Ta2Ni3 (P4/nmm), (112) slab, spin-paired calculation | r²SCAN | WF 4.07 eV
Fe2Co3 (I4/mmm), (107) slab | r²SCAN | WF 4.61 eV
Sc2PdGe (P21/m), (001) surface | r²SCAN | WF 2.75 eV
Sc6Sb5Te (C2/m), (10-1) slab | r2SCAN+rVV10 | WF 4.00 eV
beta-Mn-type W3Al2C, (110) slab | r²SCAN | WF 4.40 eV
Sc3TlN (Pm-3m), (110) slab | r²SCAN | WF 2.82 eV
ScRuGa2 (P21/m), (001) slab | r²SCAN | WF 3.56 eV
Sc5Cu2 (C2/c), (11-1) slab | r²SCAN | WF 3.03 eV
TaRhSi (Pnma), (012) slab | r2SCAN+rVV10 | WF 4.51 eV
Ti4InN (C2/m), (31-2) slab | r²SCAN | WF 3.93 eV
V2InN (P63/mmc), (10-13) slab | GGA-PBEsol | WF 4.27 eV
BiPtSe (P213), (110) slab | r²SCAN | WF 4.91 eV
Sc4As3S (R-3m), (01-18) slab | r²SCAN | WF 3.67 eV
CaCu5-type YCu5 (P6/mmm), (20-21) slab | r²SCAN | WF 3.81 eV
CsThSe2 (P63/mmc), (10-12) slab | r2SCAN+rVV10 | WF 2.48 eV
Nb4MoSb4 (I4/m), (110) slab | r²SCAN | WF 4.08 eV